DFT results

compound & symmetry & functional & electron band mass [mₑ] \\
\hline
Ag$_{4}$PbS$_{6}$Si & Cm & DFT-HSE06 & 0.22 \\